Computed values

compound & space group & method & modulus of elasticity in shear [GPa] & Young's modulus E [GPa] \\
\hline
Ga$_{4}$Y$_{4}$Ba & Pmmn & r²SCAN+rVV10 & 29 & 70 \\
Ti3WC4 & R-3m & r²SCAN & 215 & 520 \\